Simulation summary

## Ru2AgCu3 (Amm2)
HSE06 hybrid DFT results
calculated band gap Eg: 0.00 eV

## YAu2As2 (P-3m1)
HISS+SOC results
calculated band gap Eg: 0.00 eV